Computed values

(2,4-dimethylpentadienyl)(ethylcyclopentadienyl)ruthenium adsorbed on bare β-Mo2N(001), associative (non-dissociative) adsorption at 0.69 nm⁻² | r2SCAN+rVV10 (remark: partly dissociated, with a bond stretched by over 18%; the surface is metastable, as it has a lower form) | largest Δr(C–C) upon adsorption: 0.057 angstrom
NiCp2 adsorbed on bare RuAl(110), associative (non-dissociative) adsorption at 1.00 nm⁻² | r2SCAN+rVV10 (remark: partly dissociated, with a bond stretched by over 18%) | largest Δr(C–C) upon adsorption: 0.175 angstrom | largest change in C–H bond distance upon adsorption: 0.097 angstrom